Computed values

We ran HSE12s on a (100)-oriented film of As5 Sc4 Ti1 (t_film ≈ 8 Å, surface ∥ parent {310}_cubic, outermost Sc → Lu) and found that its theoretical band gap is 0.00 eV.